| compound | symmetry | functional | result |
|---|---|---|---|
| Ag2Ba3Mg | P4/mmm | SG4 | mean density of states in a window of roughly ±0.4 eV centred on E_F 0.897 states/eV per atom |
| B2 RuSi | - | PBEsol+DMFT | largest long-lived d-shell local moment in the paramagnetic state 0.042 μ_B; largest instantaneous d-shell moment m_inst 1.396 μ_B; quasiparticle mass renormalization 1.052 |